Crystal & Case & Theory & Remark & Thermochemical threshold energy at 0 K [eV] \\
\hline
electron-induced heterolytic cleavage of gas-phase PbS into the Pb cation and the S anion & - & r2SCAN-D4//ωB97X-D3(BJ) & not checked against measurements & 8.85 \\
the gas-phase dissociative ionization e⁻ + 2-C4F8 → CF3CFCFCF2⁺ + F + 2 e⁻ & parent molecule: (E)-octafluoro-2-butene & B2GP-PLYP-D3(BJ)//ωB97X-D3(BJ) & this method's mean absolute error is over its lab check's limit & 13.17 \\
the gas-phase ion-pair formation e⁻ + 1,3-C4F6 → CF2CFCCF2⁺ + F⁻ + e⁻ & parent molecule: hexafluoro-1,3-butadiene & PBE0-D3(BJ)//ωB97X-D3(BJ) & not checked against measurements & 9.63 \\
gas-phase dissociative electron attachment e⁻ + GeF4(SMe2) → GeF4⁻ + Me2S & - & r2SCAN-D4//ωB97X-D3(BJ) & not checked against measurements & -0.97 \\
dissociative (e,2e) reaction of gas-phase AlH$_{2}$ leading to neutral AlH and the H⁺ ion & - & CCSD(T)//ωB97X-D3(BJ) & not checked against measurements & 15.63 \\
the gas-phase dissociative ionization e⁻ + TaO2F → TaOF⁺ + O + 2 e⁻ & - & PBE0-D3(BJ)//ωB97X-D3(BJ) & not checked against measurements & 14.80 \\
gas-phase dissociative ionization e⁻ + SnCl4(OMe2) → SnCl4 + Me2O⁺ + 2 e⁻ & - & r2SCAN-D4//ωB97X-D3(BJ) & not checked against measurements & 9.84 \\
gas-phase dissociative ionization e⁻ + VO(OiPr)2 → V(OiPr)2⁺ + O + 2 e⁻ & - & r2SCAN-D4//ωB97X-D3(BJ) & not checked against measurements & 13.40 \\
reaction ScCl$_{2}$(NCO)(g) + e⁻ → ScCl(NCO)⁺(g) + Cl(g) + 2e⁻ & - & CCSD(T)//ωB97X-D3(BJ) & not checked against measurements & 12.20 \\
dissociative ionization of gaseous Ga(NCO)$_{2}$ to Ga(NCO)⁺ + NCO + 2e⁻ by electron impact & - & PBE0-D3(BJ)//ωB97X-D3(BJ) & not checked against measurements & 11.82 \\
gas-phase dissociative electron attachment e⁻ + SiHMe(OEt) → SiH(OEt)⁻ + CH3 & - & r2SCAN-D4//ωB97X-D3(BJ) & not checked against measurements & 1.78 \\
gas-phase dissociative electron attachment e⁻ + ZrCpBr → ZrBr⁻ + Cp & - & r2SCAN-D4//ωB97X-D3(BJ) & not checked against measurements & 3.82 \\